First-principles data

| Formula | Symmetry | Functional | Formation energy [eV/atom] |
|---|---|---|---|
| CrNiRh | Cmcm | DFT-r2SCAN | -0.05 |
| Fe(OH)₃·H₂O | Pc | r2SCAN+U+rVV10 | -1.22 |
| TlNa₅S₄ | P2₁2₁2 | DFT-r2SCAN | -1.05 |
| antiperovskite La3AlN | Pm-3m | DFT-r2SCAN | -0.88 |
| MoNb₂TlF₆ | R-3m | r2SCAN+U | -1.95 |
| VAgF₇ | C2/c | DFT-r2SCAN | -2.29 |
| BaTaNbO6 | P-31m | DFT-PBE | -2.94 |
| BiLa₂I | R-3m | DFT-r2SCAN | -1.23 |
| MgYKCl₆ | P312 | r2SCANh | -2.38 |
| BaSrTh2O6 | R32 | DFT-r2SCAN | -3.60 |
| RhBa₃H₅ | I4/mcm | DFT-r2SCAN | -0.48 |
| VCd₂BiO₆ | Cmc2₁ | DFT-r2SCAN | -1.81 |
| PbLiBr₃ | R-3 | r2SCAN+rVV10 | -1.28 |
| BiPbAgTe₃ | Imm2 | r2SCAN+rVV10 | -0.25 |
| Heusler InAg₂Li | - | DFT-r2SCAN | -0.22 |
| TcW₃ | Fm-3m | DFT-r2SCAN | 0.05 |